Calculated properties

Q: What does r2SCAN+rVV10 give for AuTe₂S (P1̄)?
A: The absorption cross section per particle volume (C_abs/V) for a small sphere immersed in water, 400 to 700 nm is 11 μm²/μm³ and the absorption cross section per particle volume (C_abs/V) for a small sphere immersed in water, 700 to 1350 nm is 4.2 μm²/μm³.

Task: estimate the r2SCAN result for Hf₆BSb₂ (P6̄2m).
Answer: absorption cross section per particle volume (C_abs/V) for a small sphere immersed in water, 400 to 700 nm 15 μm²/μm³ and absorption cross section per particle volume (C_abs/V) for a small sphere immersed in water, 700 to 1350 nm 3.7 μm²/μm³